DFT results

1. third transition state in the aqueous cleavage of the Si-N bond of Si(NH2)2-NH in the ring Si(NH2)2NH(SiH2NH)3 (a cluster model of silicon nitride) by water, 3 further explicit waters, in pure water, associative path; at this point: H transfer: ωB97M-V/SMD//B3LYP-D4 Si-N Wiberg bond order (bond to the leaving group) 0.39, intrinsic atomic orbital charge on the central Si 1.72 e, intrinsic atomic orbital charge on the leaving N -0.94 e